Computed values

Crystal & Space group & System & Theory & Deformation energy (1.4% strain in shear) [meV per atom] & Deformation energy (3.5% strain in shear) [meV per atom] & Deformation energy (7% strain in shear) [meV per atom] & Deformation energy (10.5% strain in shear) [meV per atom] & Deformation energy (14% strain in shear) [meV per atom] & Deformation energy (17.5% strain in shear) [meV per atom] \\
\hline
InAs & F-43m & in shear on (111) along [11-2], other stresses relaxed & r²SCAN & 0.4 & 2.4 & 9.1 & 19.8 & 33.8 & 50.6 \\